Simulation summary

crystal  case  theory  remark  result
ScGa₃/AlN(0001̄)  -  r2SCAN with HSE06 band edges  this method failed its lab check  electron barrier 2.36 eV; hole barrier 3.25 eV
cubic CdS(110) grown on tetragonal CuGaTe₂(110)  -  r2SCAN+rVV10 with HSE06 band edges  -  valence offset (film less substrate) -1.59 eV
I4/mmm SrO2(001) on P42/mnm MgF2(100)  -  r2SCAN+rVV10 with HSE06 band edges  -  valence offset (film less substrate) 5.69 eV; conduction offset (film less substrate) 0.76 eV
Tb/AlN(0001̄)  -  r2SCAN with HSE06 band edges  this method failed its lab check; 4f levels left out  electron barrier 2.22 eV; hole barrier 3.38 eV
Al₃Sc(111) coating on 4H-type SiC(112̄0)  -  r2SCAN+rVV10  this method failed its lab check  work of separation 2.75 J/m²; work of adhesion (at most twice the metal's surface energy) 2.75 J/m²; contact angle 34 degrees
hexagonal Na₃P(0001) covered by hexagonal MoTe₂(0001)  -  r2SCAN+rVV10  -  work of separation 0.40 J/m²; shortest distance across 3.14 Å; interface dipole 1.80 eV
amorphous Ta₀.₆Sm₀.₄O₂.₁/GaN interface  -  r²SCAN  a learned potential made the glass  insulator density 7.366 g/cm³; insulator's optical permittivity 3.905
TiN(001) coating on Ta₂O₅(100)  -  r2SCAN+rVV10  this method failed a lab check: a work of adhesion's change between two substrates  work of separation 1.04 J/m²; work of adhesion (at most twice the metal's surface energy) 1.04 J/m²; contact angle 115 degrees
YSe/BAs(001)  -  r²SCAN  -  interface energy 0.06 J/m²
Nb/SiGe(110)  -  r²SCAN  -  interface energy 0.11 J/m²
amorphous Mg0.7Sc0.3O1.15 on GaN  -  dielectric-dependent PBE0  a learned potential made the glass  calculated insulator gap 5.810 eV
amorphous Al0.9Ti0.1O0.94N0.4 on GaSb  -  dielectric-dependent PBE0  a learned potential made the glass; this method failed its lab check  calculated insulator gap 5.381 eV
Cmcm AgCuS(010) on F-43m GaP(110)  -  r2SCAN+rVV10 with HSE06 band edges  -  valence offset (film less substrate) 0.59 eV; conduction offset (film less substrate) -0.50 eV
Im-3m Nb(110) on Pm-3m SrTiO3(100)  -  r2SCAN+rVV10 with HSE06 band edges  this method failed a lab check: a barrier's change between two metals on one substrate  electron barrier 0.21 eV; hole barrier 3.12 eV
Fd-3m ZnGa2O4(111) on P63/mmc InGaO3(0001)  -  r2SCAN+rVV10  -  work of separation 2.54 J/m²; shortest distance across 1.81 Å; interface dipole -0.92 eV
H as an interstitial at the interface of In0.5Ga0.5As on InP(001)  1.43×10¹⁴ per cm²  HSE  -  segregation energy (from the interior of InP) 0.00 eV; segregation energy (from the interior of In0.5Ga0.5As) 0.04 eV; partition energy (inside In0.5Ga0.5As less inside InP) -0.03 eV